formula & case & theory & remark & result \\
\hline
the aqueous cleavage of the Si-O bond of Si(OH)2F-OSiH3 (a cluster model of SiO2) by HO2⁻ (keeping its O-O bond) & 3 further explicit waters, etchant at 1 mol/L, associative path & ωB97M-V/SMD//B3LYP-D4 & this method missed its lab check; the change with temperature is unreliable & Gibbs energy barrier at 80 °C (largest rise from the reactants or any minimum reached first) 68.0 kJ/mol; log10 of the Eyring rate per bond in s⁻¹ (80 °C, 1 mol/L of etchant) 2.8 \\
the aqueous cleavage of the Ga-Sb bond of GaCl2(H2O)-SbH2 (a cluster model of GaSb) by H3PO4 & 3 further explicit waters, etchant at 1 mol/L, direct path with no adduct & ωB97M-V/SMD//B3LYP-D4 & this method missed its lab check; the change with temperature is unreliable; a lower path may exist; the metal has fewer neighbors than in many solids, so may react far more easily than its film; the metal may hold too few waters; ωB97M-V's barriers on metals are below measured ones & Gibbs energy barrier at 80 °C (largest rise from the reactants or any minimum reached first, even off the path) 121.3 kJ/mol; log10 of the Eyring rate per bond in s⁻¹ (80 °C, 1 mol/L of etchant) -5.1; Gibbs energy barrier at 160 °C (largest rise from the reactants or any minimum reached first, even off the path) 136.8 kJ/mol; log10 of the Eyring rate per bond in s⁻¹ (160 °C, 1 mol/L of etchant) -3.5 \\
splitting of Al(OH)2(H2O)-NHAl(OH)2(H2O) (model cluster for AlN) at its Al–N bond by the HF2⁻ anion together with the NH4⁺ cation in aqueous medium & 3 extra explicit H2O, [preassociated etchant] = 1 M, via initial coordination of the entering group to the metal & ωB97M-V/SMD//B3LYP-D4 & this method missed its lab check; the change with temperature is unreliable; the metal has fewer neighbors than in many solids, so may react far more easily than its film; the metal may hold too few waters; ωB97M-V's barriers on metals are below measured ones; forms with a further bridge, which can be much lower, were left out & Gibbs energy barrier at 80 °C (largest rise from the reactants or any minimum reached first) 41.5 kJ/mol; log10 of the Eyring rate per bond in s⁻¹ (80 °C, 1 mol/L of preassociated etchant) 6.7 \\
wet-etch reaction in which HF in water breaks the Si-Si bond of silicon modeled as a Si(SiH3)(OH)F-SiH3 cluster & microsolvated by 3 extra waters, 1 mol/L etchant, associative route & ωB97M-V/SMD//B3LYP-D4 & this method missed its lab check; the change with temperature is unreliable & Gibbs energy barrier at 80 °C (largest rise from the reactants or any minimum reached first) 84.8 kJ/mol; log10 of the Eyring rate per bond in s⁻¹ (80 °C, 1 mol/L of etchant) 0.3 \\